First-principles data

[r²SCAN] MgO in Fm-3m, B on Mg's site next to interstitial H, charge +2, Cs symmetry, local vibrational mode: the 7th highest of 7, a bend or wag of H across its bond to O: kinetic energy distribution (KED) fraction for the H atom in the defect = 0.71, modal KE fraction (O neighbour, 0.97 Å from defect H) = 0.02, displacement angle θ relative to ⟨110⟩ (defect H) = 0 degrees
[PBE0-D3(BJ) on r²SCAN+rVV10 geometries] SiO2 (amorphous, Si:OH = 6:1, model formula Si36O75H6), reaction Si-O + HCl → Si-Cl + H-O of one molecule with one Si-O bond, at one 1.61 Å bond picked for a low product, with the attacked Si bonded to 4 O, and the leaving O to 2 Si at an angle of 141° to the bond (remark: barely checked against measurements; the glass is a bond-switching model; probably about 0.2 eV too low, to judge by coupled cluster on molecules): reaction barrier measured from the free molecule and the empty glass = 1.12 eV, transition-state energy above the molecule's lowest state beside the bond = 1.32 eV
[RPBE + defect scattering theory] cubic aluminum (Al) in Fm-3m, no. 225, P at an interstitial site (P_i) (remark: a host atom left its site as it relaxed): residual resistivity per atomic percent in the dilute limit = 3.90 μΩ cm per at.%
[rev-vdW-DF2] reaction cyclo[C(CCH)CHCHCHCHCH]* → cyclo[C(CCH)CCHCHCHCH]* + H* on Mo(110) precovered with 10.7 O per nm², 1.12 nm² cell (remark: not checked against measurements; the layer rearranges into a higher form than its reference, and a lower one may exist; the layer rearranges into a lower form than its reference; the layer has a lower arrangement that the search missed): reaction energy at infinite separation of the adsorbed species = 0.32 eV
[binary-encounter-Bethe (BEB) theory on Hartree-Fock orbitals with an ωB97M-V threshold] gaseous CF3CH2OH, name: 2,2,2-trifluoroethanol (remark: not checked against measurements): ⟨σ_ion v⟩ for Maxwellian electrons at kT_e = 2 eV = 3.4e-17 m³/s, ⟨σ_ion v⟩ for Maxwellian electrons at kT_e = 3 eV = 4.2e-16 m³/s, ⟨σ_ion v⟩ for Maxwellian electrons at kT_e = 5 eV = 4.1e-15 m³/s, ⟨σ_ion v⟩ for Maxwellian electrons at kT_e = 10 eV = 3.2e-14 m³/s
[scalar-relativistic r²SCAN] an isolated pair of neutral Ne and Sc atoms, lowest electronic state found, the interaction energy over the bare nuclei's repulsion (remark: not checked against measurements): ratio of the interatomic potential to the unscreened nuclear Coulomb repulsion at 2.6 Å = 0.000141, ratio of the interatomic potential to the unscreened nuclear Coulomb repulsion at 2.8 Å = 0.000101, ratio of the interatomic potential to the unscreened nuclear Coulomb repulsion at 3 Å = 6.99e-05, ratio of the interatomic potential to the unscreened nuclear Coulomb repulsion at 3.25 Å = 4.12e-05
[r²SCAN] zinc blende Si0.5Ge0.5, substitutional vanadium impurity at the Si site, an ordered alloy, in its lowest form at each charge (remark: not checked against measurements): diagonal component of the isotropic elastic dipole tensor, P_11 = P_22 = P_33 (charge state -1, E_F at VBM, positive for lattice expansion) = 3.3 eV
[r²SCAN+rVV10//rev-vdW-DF2] H-transfer step from adsorbed C2H4 to the W(110) surface, C2H4* → CH2CH* + H* (remark: the same calculation in rev-vdW-DF2 missed its lab check): E_a from the adsorbed reactant = 0.33 eV, E_a,app (from the gas-phase reactant) = -1.91 eV
[r²SCAN] cubic tantalum carbide (TaC) in Fm-3m, no. 225, vacancy-mediated Ru diffusion, on C's site, paired with a vacancy of C (remark: not checked against measurements; activation energies built on it missed their lab check): migration barrier in all three dimensions = 2.78 eV, peak energy of the highest impurity–vacancy exchange step, measured from the most strongly bound impurity–vacancy pair = 1.42 eV
[LAK on r²SCAN geometries] low-density a-InGaZnO4 model with ρ = 4.75 g·cm⁻³, In atom (bonded to 4 O; 3.90 Å from the defect) at interstitial H (charge -1; as H on metal; nearest metals Ga at 1.6 Å, Zn at 2.1 Å, Ga at 3.2 Å, Zn at 3.4 Å and In at 3.7 Å) (remark: such values missed their lab check, which had only other elements; a learned potential made the glass; usually not the lowest form at this charge): QCC C_Q for In-115 = 181 MHz
[rev-vdW-DF2 with HSE06 band edges] monoclinic ordered Sc0.125Al0.875N in Cm, no. 8, substitutional Zn impurity at the Sc site (Zn_Sc), an ordered alloy, with the pure elements as reservoirs (remark: not checked against measurements): defect formation energy at mid-gap = 3.20 eV, preferred defect charge q with the electron chemical potential at mid-gap = -1 e
[HSE06+rVV10 on r²SCAN+rVV10 geometries] lone V adatom on a suspended 1H-MoS2 sheet, one layer thick, with a 21.8° tilt boundary of pentagons and heptagons with S-S bonds (remark: the same calculation in r2SCAN+rVV10 missed its lab check): adsorption energy at the most stable site, relative to the isolated atom (positive = bound) = 6.56 eV, saddle-point energy for permeation relative to the free atom = -4.55 eV, energy of the most strongly bound site measured from the adatom state on the pristine sheet = -4.56 eV, energy at the top of the pass-through path measured from the adatom state on the pristine monolayer = -2.54 eV
[r²SCAN+rVV10] amorphous SiO2 network, one Ar atom, at one cell's lowest site, centred 3.28 Å from the nearest atom of the undisturbed glass, closest contact Ar to O 3.30 Å, at rest (remark: a learned potential made the glass): highest harmonic normal-mode frequency of the gas species with the glass network fixed = 70 cm^-1, ω_harm of the guest (2nd highest mode, fixed host) = 50 cm^-1, ω_harm of the guest (3rd highest mode, fixed host) = 30 cm^-1
[harmonic transition-state theory on r²SCAN+rVV10//rev-vdW-DF2] the reaction CuF* → Cu* + F* on Cu(111) (remark: the same calculation in rev-vdW-DF2 missed its lab check on barriers): log10 of the forward rate constant in s⁻¹ at 200 °C = 11.1, log10 of the forward rate constant in s⁻¹ at 300 °C = 11.4, log10 of the forward rate constant in s⁻¹ at 400 °C = 11.6, log10(k_rev/s⁻¹) at 300 °C, per site at unit coverages = 11.3, log10 of the reaction probability per gas-surface collision at 300 °C = 0.0
[scalar-relativistic r²SCAN] isolated Cu⁰–Xe⁰ atom pair, lowest electronic state found, classical scattering by the repulsive part of the potential, Xe striking Cu at rest, by laboratory energy (remark: not checked against measurements): S_n(E = 307 eV) = 595 eV Å², S_n(E = 920 eV) = 1140 eV Å², S_n(E = 3066 eV) = 2150 eV Å², S_n(E = 9198 eV) = 3390 eV Å²
[transition-state theory on r²SCAN+rVV10] a single Nb adatom on one layer of pseudomorphic Nb on Ta(110) (remark: not checked against measurements; functionals disagree on its spin; the added element's arrangement is assumed): k_hop per path along the easiest direction (T = 25 °C) = 2.7e+07 s⁻¹, k_hop per path along the easiest direction (T = 100 °C) = 2.5e+08 s⁻¹, k_hop per path along the easiest direction (T = 250 °C) = 3.3e+09 s⁻¹, k_hop per path along the easiest direction (T = 400 °C) = 1.4e+10 s⁻¹
[r²SCAN-D4//ωB97X-D3(BJ)] polar dissociation of an isolated SiH2(NSi2H6) molecule to SiH(NSi2H6)⁺ and H⁻ by electron impact (remark: not checked against measurements): thermodynamic energy threshold E_thr at 0 K = 9.78 eV
[r²SCAN+rVV10] (Al, Cl)-codoped TiO2 in the α-PbO2 structure (1 Al_Ti + 1 Cl_O in 16 f.u.), lowest arrangement found, stress-free, space group P1 (remark: not checked against measurements; the α-PbO2-type cell's phonons weren't tested): average Ti–ligand bond length = 1.937 angstrom, effective coordination number of Ti = 5.3, average Al–ligand bond length = 1.895 angstrom, effective coordination number of Al = 5.4
[r²SCAN ΔSCF] amorphous oxide with a metal composition of In:Ga:Zn = 4:2:3, metal with a share of the trapped electrons at an O vacancy (charge 0) (remark: not checked against measurements; a learned potential made the glass; some sites may ionize in a larger cell; some sites include a lasting rearrangement of the glass): site-averaged In 3d CLS in 5-fold oxygen coordination (7 sites, site BE minus mean In BE in the defect-free film) = -0.38 eV
[r²SCAN (VASP)] cubic aluminum nitride (AlN) in F-43m, no. 216, arsenic replacing nitrogen at the intrinsic stacking fault on the (111) plane, charge 0 (remark: not checked against measurements): segregation energy at the site closest to the fault plane (negative = bound) = 0.265 eV, E_seg at the most stable site near the fault, negative for binding = -0.057 eV, change in the fault energy per 1% of sites (of the N sites, estimated for a dilute random solution) = 2.3 mJ/m²
[r²SCAN-D4//ωB97X-D3(BJ)] the gas-phase dissociative ionization e⁻ + SeOBr → SeO + Br⁺ + 2 e⁻ (remark: not checked against measurements): thermodynamic energy threshold E_thr at 0 K = 13.77 eV
[HSE06 on r²SCAN+rVV10 geometries] HfO2:La,Ta (3.12 and 3.12 cat%, respectively) in the monoclinic P21/c phase, stress-free, one quasi-random Hf30LaTaO64 cell (remark: not checked against measurements): energy of the highest filled state with respect to the polar Pca2_1 phase's, with the anions as the alignment reference = -0.01 eV, anion-aligned conduction band edge, with the polar Pca21 phase's conduction band edge as zero = -0.06 eV
[a collision-limit estimate on CCSD(T)//PBE0-D3(BJ)] gas-phase reaction Mg(vinyl)Cl → MgCl + vinyl (remark: not checked against measurements): upper-bound log10 k(p→∞) at 200 °C, with k in s⁻¹ = -15.1, upper-bound log10 k(p→∞) at 300 °C, with k in s⁻¹ = -9.4, upper-bound log10 k(p→∞) at 400 °C, with k in s⁻¹ = -5.4
[GGA-PBEsol] Ag diffusion along the Σ7(321)[-111] STGB in fcc Au (remark: the same calculation in r2SCAN missed its lab check): diffusion activation energy along [-111], including any defect formation = 0.93 eV, diffusion activation energy along [1-45], including any defect formation = 1.01 eV